First-principles data

[r²SCAN + Kubo-Greenwood on PBEsol geometries] Ni5Al3 in the amorphous state, melt-quenched, begun with parallel moments, atoms at rest, two spin channels in parallel (remark: the same calculation in PBEsol missed its lab check on glasses; spin mixing could raise it; this functional tends to overestimate metals' moments; a learned potential made the glass): residual resistivity = 90.9 μΩ cm
[r²SCAN] an O vacancy with added NH near the interface of amorphous SiO2 on amorphous InGaZnO4, 1.6 Å into the amorphous SiO2 from interface 1 (remark: one site in one model; this method missed its lab check): N-H bond length, charge state 0 = 1.019 Å, ν̃_harm(N-H), charge state 0 = 3469 cm-1, anharmonic N-H stretch vibration wavenumber, q = 0 = 3327 cm-1, harmonic N-D stretch wavenumber at charge state 0 = 2535 cm-1, anharmonic N-D LVM wavenumber, q = 0 = 2458 cm-1
[r²SCAN with semicore states] a-InGaO (In:Ga = 3:1), O atom (bonded to 3 In and 1 Ga at 2.05 to 2.16 Å), defect-free, quenched sample 6 (remark: such values missed their lab check; a learned potential made the glass): electric quadrupole coupling constant C_Q of the O-17 nucleus = -1.80 MHz
[LAK on r²SCAN geometries] α-Ga2O3 (R-3c) with Sn on 3.12% of the Ga sites (1.3×10²¹ cm⁻³), periodic array of neutral dopants, at the undoped r2SCAN lattice, no spin-orbit coupling (remark: not checked against measurements): cell volume times rms matrix element of the dopant potential between conduction states separated by 0.70 Å⁻¹ and lying 1.31 eV from the band edge = 75 eV Å³
[B3LYP-D4/C-PCM] the intermediate in the aqueous cleavage of the Si-N bond of Si(NHSiH3)2(NH2)-NH2 (a cluster model of silicon nitride) by HF2⁻ with NH4⁺, 3 further explicit waters, etchant at 1 mol/L, its parts already together, associative path; at this point: adduct: Si-N bond distance (bond to the leaving group) = 2.003 Å, length of the new Si-F bond = 1.735 Å, angle between the newly formed bond and the leaving-group bond = 179 deg
[r²SCAN+rVV10] isolated (0001)-oriented La2O3 film with 6 cation layers, taken from the hexagonal P-3m1 structure, indexed on a 3.9 × 3.9 × 6.1 Å cell, 2×2 cell, bare, doped with 2 Sr for La and 1 O vacancy per 53 Å² cell, dopants in the outermost cation layer (remark: not checked against measurements): mean Sr ECoN = 4.4, average length of the bonds formed by strontium = 2.490 Å, mean Sr Bader charge = 1.55 e, min. Sr–Sr pair distance = 3.68 Å, distance from the O vacancy to the nearest Sr atom = 2.52 Å, avg. bond-vector change (far from dopants) = 0.01 Å
[r²SCAN+rVV10] Ba/Nb co-doped orthorhombic Pbcn HfO2 with 6.25% Ba and 12.5% Nb on the cation sites, stress-free, one quasi-random Hf26Nb4Ba2O64 cell: V/N_cation = 36.54 Å³
[r²SCAN+rVV10] bare GaAs(110), etch step SOCl2(g) → Cl (on 1 Ga) + SOCl (on 1 As) (SOCl2 breaking its S-Cl bond), 1.35 nm² cell (remark: its k-points omit Γ, so the gap may be too wide): theoretical E_gap (thin slab, incl. surface states, before reaction) = 1.69 eV, theoretical transition-state bandgap of the thin slab with surface states = 1.68 eV, theoretical bandgap of the thin slab with surface states in the adsorbed-product configuration = 1.63 eV